DFT results

| Formula | Symmetry | System | Theory | Remark | Result |
|---|---|---|---|---|---|
| Li4 Rb4 S1 Se1 Te2 | I4mm | - | GGA-PBEsol | - | heat of formation -1.11 eV atom⁻¹ |
| Br1 Cl2 Cs2 I1 Pb1 | Fmm2 | - | GGA-PBEsol | - | alloy formation enthalpy from the I4/mmm parent compounds Cs2PbCl2Br2 and Cs2PbCl2I2 2.085 meV/atom |
| Pd3 S2 Sb2 | I2_13 | neutral antimony antisite on the sulfur site, supercell size: 28 atoms, reference: pure elements | PET-OMAD-S (machine-learned potential) | - | ΔE_f 0.50 eV |
| Rb2VSe5 | C2 | (001) surface, 4.9 Å film | HSE | not the ground state | specific surface energy 0.13 J m-2 |
| Ag2 Fe1 La5 | Pbam | (010) slab, 12.2 Å slab | r²SCAN | - | work function Φ 3.04 eV |
| La1 Rh1 Sn2 | Cmcm | (001) slab, 6.9 Å slab | rev-vdW-DF2 | - | near-Fermi-level density of states (DOS, window half-width ≈ 0.2 eV) 0.761 states/eV per atom |
| Cr3 N2 | - | slab cut parallel to the (0001) plane, ~7 Å thick | HSE | - | near-Fermi-level density of states (DOS, window half-width ≈ 0.2 eV) 0.560 states/eV per atom |
| Au2 Cu3 In1 Sn6 | Cm | neutral missing copper atom (next to 1 Au, 1 Cu and 6 Sn), simulation box of 36 atoms | BEEF-vdW | - | near-Fermi-level density of states (DOS, window half-width ≈ 0.4 eV) 0.372 states/eV per atom |
| Hf5 Si6 Ti1 | C2 | - | SevenNet-0 (machine-learned potential) | - | volume per atom 16.8 A^3/atom |
| C3 Ge1 Si8 | Pmm2 | neutral missing carbon atom (next to 2 C), supercell size: 48 atoms, reference: pure elements | HSE | doubtful: it includes the strain energy of another functional's geometry | ΔE_f 1.99 eV |
| As6 Ga8 P1 Sb1 | Pm | selenium at the arsenic position (site 6 of 6), on 1 of 12 sublattice sites | r²SCAN+D3(BJ) | - | computed energy gap between occupied and unoccupied states 0.000 eV |
| Fe1 Si2 Ti2 | P4/mbm | - | rev-vdW-DF2 | - | near-Fermi-level density of states (DOS, window half-width ≈ 0.2 eV) 0.667 states/eV per atom; spin polarisation of the electronic states near the Fermi level 6.29 %; maximum local spin moment 1.432 μB |